Simulation summary

Formula, System, Theory, Remark, Vertical charge transition level above the GaN VBM (charge +3 → +2) [eV], Franck-Condon shift in the final state of the +3 → +2 charge transition [eV], Vertical charge transition level above the GaN VBM (charge +2 → +3) [eV], Franck-Condon shift in the final state of the +2 → +3 charge transition [eV], Configuration-coordinate difference ΔQ between the +3 and +2 charge states [amu^½ Å]
near-interface Ga vacancy in a pseudomorphic Al0.25Ga0.75N/GaN(0001) heterostructure, "interface 2: N-polar GaN(000-1) in contact with Al0.25Ga0.75N, site 6.1 Å into Al0.25Ga0.75N with 4 N neighbours", HSE06, one site in one model; a metastable level; the defect moves or rebonds away from this site; includes a wider rearrangement of the stack; not converged with the cell's size; this method missed its lab check; includes rebonding, 2.05, 1.08, -0.17, 1.13, 4.2
near-interface Ga vacancy in a pseudomorphic Al0.5Ga0.5N/GaN(0001) heterostructure, "d = 6.2 Å from interface 1 into GaN, (0001) Ga-face of GaN abutting Al0.5Ga0.5N, NN: 4 N", HSE06, one site in one model; a metastable level; the defect moves or rebonds away from this site; this method missed its lab check; includes rebonding, 2.17, 1.26, -0.23, 1.14, 13.6